Simulation summary

With ωB97M-V//ωB97X-D3(BJ), we obtain for the unimolecular decomposition WH2Cl3⁻ → Cl + WH2Cl2⁻ in vacuum (remark: not checked against measurements) a dissociation energy (T = 0 K) of 4.05 eV.
With ωB97M-V//ωB97X-D3(BJ), we obtain for the gas-phase dissociation Hf(EtCp)(NMe2)2⁺ (rearranged) → Hf(EtCp)(NMe2)⁺ (rearranged) + NMe2 (remark: not checked against measurements) a dissociation energy (T = 0 K) of 4.23 eV.
Calculations on the gas-phase dissociation ScH(OMe)2⁺ → Sc(OMe)2⁺ + H with ωB97M-V//ωB97X-D3(BJ) (remark: not checked against measurements) yield a dissociation energy (T = 0 K) of 0.10 eV.
With ωB97M-V//ωB97X-D3(BJ), we obtain for H⁻ formation from gas-phase CoHF⁻ by neutral loss of CoF (remark: not checked against measurements; a ground state's spin is unsure; spin-contaminated) a dissociation energy (T = 0 K) of 3.76 eV.
Calculations on the gas-phase dissociation SnMe(NMe2)2⁻ → SnMe(NMe2) + NMe2⁻ with ωB97M-V//ωB97X-D3(BJ) (remark: not checked against measurements) yield a dissociation energy (T = 0 K) of 2.55 eV.
With ωB97M-V//ωB97X-D3(BJ), we obtain for H⁻ formation from gas-phase WO2H⁻ by neutral loss of WO2 (remark: not checked against measurements; a ground state's spin is unsure; spin-contaminated) a dissociation energy (T = 0 K) of 4.76 eV.
Calculations on the gas-phase dissociation AlMe2(OiPr)⁻ → AlMe2⁻ + OiPr with ωB97M-V//ωB97X-D3(BJ) (remark: not checked against measurements; the ion is at best metastable) yield a dissociation energy (T = 0 K) of 4.03 eV.
Calculations on the gas-phase dissociation HfEtCl2⁻ → HfEtCl⁻ + Cl with ωB97M-V//ωB97X-D3(BJ) (remark: not checked against measurements) yield a dissociation energy (T = 0 K) of 5.46 eV.
With ωB97M-V//ωB97X-D3(BJ), we obtain for the gas-phase dissociation SnEtCl⁻ → SnCl + C2H5⁻ (remark: not checked against measurements) a dissociation energy (T = 0 K) of 3.63 eV.
With ωB97M-V//ωB97X-D3(BJ), we obtain for the gas-phase dissociation CF3C≡CF⁻ → CF3CC⁻ + F (parent molecule: tetrafluoropropyne) (remark: not checked against measurements) a dissociation energy (T = 0 K) of 2.43 eV.
With ωB97M-V//ωB97X-D3(BJ), we obtain for H loss from gas-phase C2H3Cl⁺ to give rearranged CHClCH⁺ (parent molecule: chloroethylene) (remark: not checked against measurements) a dissociation energy (T = 0 K) of 2.90 eV.
Calculations on the gas-phase fragmentation of YCl3⁺ to Cl⁺ and neutral YCl2 with ωB97M-V//ωB97X-D3(BJ) (remark: not checked against measurements) yield a dissociation energy (T = 0 K) of 7.73 eV.
With ωB97M-V//ωB97X-D3(BJ), we obtain for the gas-phase dissociation SnH2(vinyl)⁺ → SnH(vinyl)⁺ (rearranged) + H (remark: not checked against measurements) a dissociation energy (T = 0 K) of 1.55 eV.
Calculations on the gas-phase dissociation TeHMe⁻ (in loosely held pieces) → TeH⁻ + CH3 with ωB97M-V//ωB97X-D3(BJ) (remark: not checked against measurements; the ion is at best metastable) yield a dissociation energy (T = 0 K) of 0.10 eV.
Calculations on the gas-phase fragmentation of BCl3⁺ to Cl⁺ and neutral BCl2 with ωB97M-V//ωB97X-D3(BJ) (remark: not checked against measurements) yield a dissociation energy (T = 0 K) of 6.74 eV.
With ωB97M-V//ωB97X-D3(BJ), we obtain for cleavage of free CuCl(OH)⁺ into CuCl and OH with the charge remaining on CuCl (remark: not checked against measurements; unsure, as CCSD(T) disagrees; a ground state's spin is unsure) a dissociation energy (T = 0 K) of 1.78 eV.
Calculations on the unimolecular decomposition Ga(O)H⁻ → H + GaO⁻ in vacuum with ωB97M-V//ωB97X-D3(BJ) (remark: not checked against measurements) yield a dissociation energy (T = 0 K) of 1.16 eV.
Calculations on the gas-phase dissociation SiH3(NHMe)⁺ → SiH2(NHMe) + H⁺ with ωB97M-V//ωB97X-D3(BJ) (remark: not checked against measurements) yield a dissociation energy (T = 0 K) of 8.66 eV.
With ωB97M-V//ωB97X-D3(BJ), we obtain for the gas-phase dissociation W(NtBu)2(NMe2)⁻ → W(NtBu)2⁻ + NMe2 (remark: not checked against measurements) a dissociation energy (T = 0 K) of 3.88 eV.
Calculations on the fragmentation of gas-phase FeH(CO)4⁺ to CO⁺ and neutral FeH(CO)3 with ωB97M-V//ωB97X-D3(BJ) (remark: not checked against measurements; far from the other functionals) yield a dissociation energy (T = 0 K) of 7.72 eV.
Calculations on the gas-phase dissociation PH2(SMe)⁻ → PH(SMe) + H⁻ with ωB97M-V//ωB97X-D3(BJ) (remark: not checked against measurements; the ion is at best metastable) yield a dissociation energy (T = 0 K) of 2.17 eV.
Calculations on the gas-phase dissociation P(NMe2)2⁺ → P(NMe2) + NMe2⁺ with ωB97M-V//ωB97X-D3(BJ) (remark: not checked against measurements; a ground state's spin is unsure; the ion is taken intact, though it has a lower isomer) yield a dissociation energy (T = 0 K) of 6.11 eV.
Calculations on the gas-phase dissociation InMe2(OAc)⁺ → InMe2 + OAc⁺ (rearranged) with ωB97M-V//ωB97X-D3(BJ) (remark: not checked against measurements) yield a dissociation energy (T = 0 K) of 3.62 eV.
With ωB97M-V//ωB97X-D3(BJ), we obtain for the gas-phase dissociation CH2FCF2⁺ → CH2=CF2 + F⁺ (parent molecule: 1,1,2-trifluoroethyl radical) (remark: not checked against measurements) a dissociation energy (T = 0 K) of 11.19 eV.